DFT results

We ran DFT (r2SCAN) on neutral V$_{Sn}$ (2-fold site) in Sn$_3$C$_2$Ge (I$\bar{4}$m2, no. 119) (simulation box of 30 atoms) and found that its density of states N(E) averaged over approximately E$_F$ ± 0.4 eV is 0.214 states/eV per atom.
When Hg$_{Al}$ (next to 3 Ni) in Al$_4$CuNi (P3m1, no. 156) (1 in every 16 substituted) is calculated with DFT (r2SCAN), the density of states N(E) averaged over approximately E$_F$ ± 0.4 eV is 0.351 states/eV per atom.
When HfNbS4 (P-3m1) is calculated with DFT (r2SCAN), the density of states N(E) averaged over approximately E$_F$ ± 0.4 eV is 0.327 states/eV per atom.
When neutral La$_{Y}$ in Ni$_2$YLaC$_4$ (Pmm2, no. 25) (simulation box of 32 atoms) is calculated with DFT-PBE, the density of states N(E) averaged over approximately E$_F$ ± 0.4 eV is 0.373 states/eV per atom.
We ran DFT-PBEsol on PbGa$_4$Si (R3m, no. 160) and found that its density of states N(E) averaged over approximately E$_F$ ± 0.4 eV is 0.421 states/eV per atom.
When Al$_4$CuTi (I4/mmm, no. 139) is calculated with DFT-PBEsol (remark: doubtful), the density of states N(E) averaged over approximately E$_F$ ± 0.4 eV is 0.749 states/eV per atom.
When Hf (Cmcm, no. 63) (with +0.75% equibiaxial strain applied parallel to (10$\bar{1}$0)) is calculated with AM05, the density of states N(E) averaged over approximately E$_F$ ± 0.4 eV is 0.900 states/eV per atom.
When BiSn$_2$Cu$_3$ (P$\bar{3}$m1, no. 164) is calculated with WC, the density of states N(E) averaged over approximately E$_F$ ± 0.4 eV is 0.401 states/eV per atom.
We ran DFT-PBE on HfTiCN (P4/mmm, no. 123) (biaxially strained by +0.5% in the ordered crystal's own (001) plane) and found that its density of states N(E) averaged over approximately E$_F$ ± 0.4 eV is 0.293 states/eV per atom.
When Hg substituting for Ga (site 1 of 4) in AlInGa2N2As2 (Pmm2) (25% Hg) is calculated with DFT-PBEsol, the density of states N(E) averaged over approximately E$_F$ ± 0.4 eV is 0.202 states/eV per atom.
We ran DFT (r2SCAN) on ZrHfN$_2$ (I4$_1$/amd, no. 141) and found that its density of states N(E) averaged over approximately E$_F$ ± 0.4 eV is 0.310 states/eV per atom.
We ran WC on Sn2Pb3Ge5 (C2) and found that its density of states N(E) averaged over approximately E$_F$ ± 0.4 eV is 0.130 states/eV per atom.
When Si substituting for Al (next to 3 Ag, 6 Al, 1 Ni and 1 Pt) in PtNiAg2Al6 (Cm) (5.56% Si) is calculated with DFT-PBE, the density of states N(E) averaged over approximately E$_F$ ± 0.4 eV is 0.233 states/eV per atom.
When Ag$_3$CuHf$_2$Sc$_2$ (I4mm, no. 107) is calculated with LAK, the density of states N(E) averaged over approximately E$_F$ ± 0.4 eV is 0.923 states/eV per atom.
When Zn$_2$NiCuS$_8$ (P$\bar{1}$, no. 2) is calculated with WC, the density of states N(E) averaged over approximately E$_F$ ± 0.4 eV is 0.402 states/eV per atom.
When SnSi$_4$CGe$_4$ (Cm, no. 8) is calculated with DFT (LDA), the density of states N(E) averaged over approximately E$_F$ ± 0.4 eV is 0.117 states/eV per atom.
When Mg$_{In}$ in In$_2$CaSi$_2$ (P4mm, no. 99) (25% Mg-doped) is calculated with TPSS (remark: doubtful), the density of states N(E) averaged over approximately E$_F$ ± 0.4 eV is 0.290 states/eV per atom.
When B2 SiCo is calculated with DFT (r2SCAN) (remark: doubtful), the density of states N(E) averaged over approximately E$_F$ ± 0.4 eV is 0.289 states/eV per atom and the degree of spin polarisation around E$_F$ is -33.52 %.
We ran DFT-PBE on Bi substituting for Pt in RhPtO4 (Cmmm) (1 in 4) and found that its density of states N(E) averaged over approximately E$_F$ ± 0.4 eV is 0.585 states/eV per atom.
When Sn$_3$SiGe$_4$ (P$\bar{4}$3m, no. 215) is calculated with DFT (LDA), the density of states N(E) averaged over approximately E$_F$ ± 0.4 eV is 0.059 states/eV per atom and the ΔE$_{mix}$ vs. F$\bar{4}$3m SiGe and F$\bar{4}$3m SnGe is 26.03 meV/atom.
When W$_{Ta}$ in C15 V$_2$Ta (Fd$\bar{3}$m, no. 227) (1 in every 8 substituted) is calculated with DFT-PBEsol (remark: doubtful), the density of states N(E) averaged over approximately E$_F$ ± 0.4 eV is 0.904 states/eV per atom.
We ran PBE+D3(BJ) on P$_{Se}$ (next to 3 Zr) in PtZrS$_2$Se$_2$ (P$\bar{3}$m1, no. 164) (1 in every 16 substituted) and found that its density of states N(E) averaged over approximately E$_F$ ± 0.4 eV is 0.153 states/eV per atom.
We ran DFT-PBEsol on Hf$_{Zr}$ in TiZrN$_2$ (P3m1, no. 156) (1 in every 9 substituted) and found that its density of states N(E) averaged over approximately E$_F$ ± 0.4 eV is 0.290 states/eV per atom.
We ran PBE+D3 on Ge$_4$S$_5$Se$_3$ (Cm, no. 8) and found that its density of states N(E) averaged over approximately E$_F$ ± 0.4 eV is 0.211 states/eV per atom.
When TaHfSe$_4$ (P$\bar{3}$m1, no. 164) is calculated with r²SCAN+rVV10, the density of states N(E) averaged over approximately E$_F$ ± 0.4 eV is 0.327 states/eV per atom.
We ran DFT-PBE on In$_4$NiAg (I422, no. 97) and found that its density of states N(E) averaged over approximately E$_F$ ± 0.4 eV is 0.492 states/eV per atom.
We ran LAK on Au3AgIn (P3m1) and found that its density of states N(E) averaged over approximately E$_F$ ± 0.4 eV is 0.354 states/eV per atom.
When Ge substituting for Al (4-fold site) in PtCuAl4 (R-3m) (1 in 16) is calculated with DFT (LDA), the density of states N(E) averaged over approximately E$_F$ ± 0.4 eV is 0.330 states/eV per atom.
When NbTiTa$_2$B$_4$ (P2/m, no. 10) is calculated with vdW-DF-cx, the density of states N(E) averaged over approximately E$_F$ ± 0.4 eV is 0.242 states/eV per atom.
We ran DFT-PBE on neutral V$_{Zr}$ (next to 3 C and 3 N) in Zr$_3$CN$_2$ (P$\bar{3}$m1, no. 164) (simulation box of 24 atoms) and found that its density of states N(E) averaged over approximately E$_F$ ± 0.4 eV is 0.183 states/eV per atom.
When O$_{N}$ (site 1 of 3) in Ti$_2$Hf$_3$N$_5$ (C2/m, no. 12) (1 in every 15 substituted) is calculated with DFT-PBE, the density of states N(E) averaged over approximately E$_F$ ± 0.4 eV is 0.402 states/eV per atom.
When Ge$_{Sb}$ in CuSrSb (P6$_3$/mmc, no. 194) (1 in every 8 substituted) is calculated with DFT-PBE, the density of states N(E) averaged over approximately E$_F$ ± 0.4 eV is 0.148 states/eV per atom.